Compound & Space group & Functional & Remark & Result \\
\hline
CaPt$_{2}$AlSi & P4/nmm & PET-OMat-S (machine-learned potential) & - & Hill shear modulus 21.08 GPa; VRH-averaged elastic modulus E 59.53 GPa; elastic stiffness coefficient c$_{11}$ 143.2 GPa; elastic stiffness coefficient c$_{12}$ 73.48 GPa; elastic stiffness coefficient c$_{13}$ 112.4 GPa; elastic stiffness coefficient c$_{33}$ 174.9 GPa \\
Ti$_{2}$WSi$_{2}$ & P4/mbm & PET-MAD-S 1.6 (machine-learned potential) & - & Hill shear modulus 117.4 GPa; VRH-averaged elastic modulus E 286.8 GPa; elastic stiffness coefficient c$_{11}$ 361.1 GPa; elastic stiffness coefficient c$_{12}$ 135.7 GPa; elastic stiffness coefficient c$_{13}$ 84.74 GPa; elastic stiffness coefficient c$_{33}$ 251.8 GPa \\
Sr$_{5}$SSe$_{4}$ & I4/mmm & PET-OMat-S (machine-learned potential) & - & Hill shear modulus 27.92 GPa; VRH-averaged elastic modulus E 68.19 GPa; elastic stiffness coefficient c$_{11}$ 76.04 GPa; elastic stiffness coefficient c$_{12}$ 31.60 GPa; elastic stiffness coefficient c$_{13}$ 14.69 GPa; elastic stiffness coefficient c$_{33}$ 92.94 GPa \\
Mn$_{3}$Fe$_{5}$ & R$\bar{3}$m & PET-OMat-S (machine-learned potential) & not the ground state & Hill shear modulus 66.41 GPa; VRH-averaged elastic modulus E 110.7 GPa; elastic stiffness coefficient c$_{11}$ 174.4 GPa; elastic stiffness coefficient c$_{12}$ -22.70 GPa; elastic stiffness coefficient c$_{13}$ -67.30 GPa; elastic stiffness coefficient c$_{33}$ 214.7 GPa \\
Ni$_{4}$Au$_{2}$CuAg$_{2}$ & C2/m & MACE-MPA-0 (machine-learned potential) & - & Hill shear modulus 42.00 GPa; VRH-averaged elastic modulus E 113.5 GPa; Γ-point frequency of the computational cell's topmost phonon branch 200.8 cm^-1; alloy formation enthalpy from the C2/m parent compounds Ni$_{4}$Au$_{2}$Ag$_{3}$ and Ni$_{4}$Au$_{2}$Cu$_{3}$ -3.819 meV atom⁻¹; ν$_{VRH}$ 0.351; polycrystalline longitudinal sound velocity 3.945 km/s \\
In$_{4}$GaAsSb$_{4}$ & I$\bar{4}$m2 & SevenNet-l3i5 (machine-learned potential) & - & Hill shear modulus 14.66 GPa; VRH-averaged elastic modulus E 38.82 GPa; elastic stiffness coefficient c$_{11}$ 59.61 GPa; elastic stiffness coefficient c$_{12}$ 22.47 GPa; elastic stiffness coefficient c$_{13}$ 29.08 GPa; elastic stiffness coefficient c$_{33}$ 51.35 GPa \\
TaNb$_{2}$Ge$_{2}$ & P4/mbm & PET-OMAD-S (machine-learned potential) & - & Hill shear modulus 84.89 GPa; VRH-averaged elastic modulus E 219.7 GPa; elastic stiffness coefficient c$_{11}$ 279.3 GPa; elastic stiffness coefficient c$_{12}$ 150.1 GPa; elastic stiffness coefficient c$_{13}$ 126.7 GPa; elastic stiffness coefficient c$_{33}$ 242.2 GPa \\
RuCo$_{2}$Ni$_{2}$Al$_{5}$ & Cm & MACE-MPA-0 (machine-learned potential) & - & Hill shear modulus 84.79 GPa; VRH-averaged elastic modulus E 220.1 GPa; ν$_{VRH}$ 0.298; polycrystalline longitudinal sound velocity 6.780 km/s; isotropic aggregate V$_{S}$ 3.639 km/s; elastic-constant Debye temperature T$_{D}$ 525.2 K \\
Sc$_{2}$ZnAl & P4/mmm & PET-MAD-S 1.6 (machine-learned potential) & - & Hill shear modulus 47.96 GPa; VRH-averaged elastic modulus E 118.4 GPa; elastic stiffness coefficient c$_{11}$ 108.5 GPa; elastic stiffness coefficient c$_{12}$ 55.06 GPa; elastic stiffness coefficient c$_{13}$ 59.24 GPa; elastic stiffness coefficient c$_{33}$ 105.6 GPa \\
Pb$_{3}$S$_{2}$Se & Immm & GGA-PBEsol & - & Hill shear modulus 31.50 GPa; VRH-averaged elastic modulus E 79.95 GPa; ν$_{VRH}$ 0.269; polycrystalline longitudinal sound velocity 3.540 km/s; isotropic aggregate V$_{S}$ 1.990 km/s \\
Na$_{2}$TeF$_{6}$ & P312 & SevenNet-l3i5 (machine-learned potential) & - & Hill shear modulus 12.44 GPa; VRH-averaged elastic modulus E 32.23 GPa; elastic stiffness coefficient c$_{11}$ 51.75 GPa; elastic stiffness coefficient c$_{12}$ 25.33 GPa; elastic stiffness coefficient c$_{13}$ 16.84 GPa; elastic stiffness coefficient c$_{33}$ 28.97 GPa \\
CdHg$_{3}$Mg$_{4}$S$_{2}$Se$_{6}$ & Cm & PET-OMAD-S (machine-learned potential) & - & Hill shear modulus 13.13 GPa; VRH-averaged elastic modulus E 36.22 GPa; Γ-point frequency of the computational cell's topmost phonon branch 337.6 cm^-1; alloy formation enthalpy from the P3m1 parent compounds Cd$_{2}$Mg$_{2}$SSe$_{3}$ and Hg$_{2}$Mg$_{2}$SSe$_{3}$ -1.992 meV atom⁻¹; ν$_{VRH}$ 0.379; polycrystalline longitudinal sound velocity 3.569 km/s \\